Formula  Space group  Functional  Remark  Enthalpy of formation [eV atom⁻¹]
rhombohedral BaLaBiZrO6  R3, #146  SevenNet-0 (machine-learned potential)  -  -2.73
rhombohedral ZnPtF6  R-3, #148  HSE06  -  -1.87
Ta2TiSiC4  P3m1  PBEsol  -  -0.03
hexagonal LaAuAl  P-6m2, #187  SevenNet-0 (machine-learned potential)  -  -0.73
tetragonal Ru4IrRhSi2  P-4m2, #115  HSE06  -  -0.09
La3Zn2Cd4  C2/m  SevenNet-0 (machine-learned potential)  -  -0.36
rhombohedral Fe3RhSi4  R3, #146  LDA  doubtful: it includes the strain energy of another functional's geometry  -0.71
tetragonal MgInAlSe4  I-4, #82  HSE06  -  -1.02